Simulation summary

We ran r2SCAN+rVV10 on the (40-3) facet of lanthanum tantalum oxide (LaTa2O6) [C2/m, #12] and found that its work function is 2.73 eV.
We ran DFT (r2SCAN) on the (100) facet of titanium silicide (Ti5Si4) [P4_12_12, #92] and found that its work function is 4.21 eV.
When Heusler Cu2InTi (111) [Fm-3m, #225] is calculated with DFT (r2SCAN), the work function is 4.59 eV.
When the (110) surface of ZrMnZn4 [F-43m] is calculated with DFT (r2SCAN), the work function is 4.39 eV.